DFT results

At the PET-MAD-S 1.6 (machine-learned potential) level, SrPdO3 [P6_3/mmc, #194] shows a lowest optical phonon frequency at Γ (imaginary shown as negative) of -70.01 1/cm.

According to MACE-MPA-0 (machine-learned potential), Hf5Ga4 [P6_3/mcm, #193] has a lowest optical phonon frequency at Γ (imaginary shown as negative) of 49.64 1/cm.